DFT results

* columbite-type tin dioxide, under biaxial strain of +1.6% in the (001) plane: DFT-PBEsol (remark: doubtful) static dielectric constant 13.5 [experimental value: unstrained SnO2 (P42/mnm): static permittivity 9 (ceramic)]
* scheelite zirconium germanate: DFT-r2SCAN static dielectric constant 17.1
* BaMgSe₂ (space group Cm): DFT-PBEsol static dielectric constant 15.1
* LaLuCu2O2Se2 (space group P4mm): r²SCAN+D3(BJ)-ATM static dielectric constant 19.8
* CsAcSe₂ (space group P6₃/mmc), in the CsAcS₂ lattice: DFT (LDA) static dielectric constant 10.7
* Na₂SrGeCl₆ (space group R3), in the Ag₂SrGeCl₆ lattice: DFT-r2SCAN static dielectric constant 12.6
* Sr₂LaYAg₂Se₆ (space group Cm), in the Sr₂YLuAg₂Se₆ lattice: DFT-PBEsol (remark: doubtful) static dielectric constant 15.8
* Mg₆TeS₅ (space group Pm): DFT-r2SCAN static dielectric constant 6.7
* ordered AgCl₀.₇₅Br₀.₂₅ (space group Pm-3m): AM05 static dielectric constant 15.5
* MgZnGeSe₂S₂ (space group C2): DFT-PBEsol static dielectric constant 9.6
* CuAl₃As₂Se₂ (space group P-4m2): DFT-r2SCAN static dielectric constant 9.6
* CdZn3SeTe3 (space group Pmm2): DFT-r2SCAN static dielectric constant 10.5
* Rb₂LiIrBr₆ (space group P-3m1): DFT-r2SCAN static dielectric constant 7.6
* KBaSeBr (space group P4/mmm): DFT-PBEsol static dielectric constant 9.5
* GaAl₄BAs₆ (space group Cm), in the GaAl₄BP₆ lattice: DFT-r2SCAN (remark: doubtful) static dielectric constant 10.4
* Cs₂BaMg₂S₄ (space group C2/m): DFT-PBEsol static dielectric constant 9.3
* LiAgGa₂Se₃Te (space group P1): DFT-PBEsol (remark: doubtful) static dielectric constant 10.8
* Ga2O3 (space group R-3), at 6 GPa: DFT-r2SCAN static dielectric constant 13.6 [experimental value: Ga2O3 (β, monoclinic, C2/m) at ambient pressure: static permittivity 10]
* KMgTeI (space group P3m1): DFT-PBEsol static dielectric constant 6.8
* Ga₂SiTe (space group I-42d), uniaxial [001] strain of +2%: DFT-r2SCAN (remark: doubtful) static dielectric constant 14.8
* Ba₂La₄S₇O (space group R3m): DFT-r2SCAN static dielectric constant 15.3
* Na₂AgAsO₄ (space group I-4): r²SCAN+D3(BJ) static dielectric constant 26.1
* Ca₃PtO₄ (space group I4/mmm): DFT-PBEsol static dielectric constant 42.3
* LiAgIn₂Se₃S (space group P1): DFT-PBEsol (remark: doubtful) static dielectric constant 10.4
* tetragonal barium peroxide (space group I4/mmm), uniaxially strained by +1.5% along [001], zero transverse strain: r²SCAN+D3(BJ)-ATM static dielectric constant 14.1 [experimental value: unstrained BaO2 (C11, I4/mmm): static permittivity 10.7 (at 2 MHz)]
* GaAl3SbAs3 (space group Pmm2): DFT-PBEsol (remark: doubtful) static dielectric constant 13.2
* CsCl-type potassium hydride (space group Pm-3m), under biaxial strain of +2.4% in the (001) plane, other dimensions fixed: r²SCAN+D4 static dielectric constant 10.7
* tetragonal PTO: DFT-r2SCAN (remark: doubtful: two programs disagree under PBEsol) static dielectric constant 40.0 [experimental value: static permittivity 190 (298 K)]
* α-PbBiVO₅: DFT-r2SCAN static dielectric constant 24.0
* ordered Mg₀.₂₅Zn₀.₇₅Se (space group Pm), in the MgZn₃S₄ lattice: DFT-r2SCAN static dielectric constant 7.5
* CdHfN₂ (space group R-3m), under biaxial strain of +0.8% in the (0001) plane: DFT-r2SCAN (remark: doubtful: two programs disagree under PBEsol) static dielectric constant 74.5
* TeAsF (space group P3m1): DFT (LDA) (remark: doubtful) static dielectric constant 108.3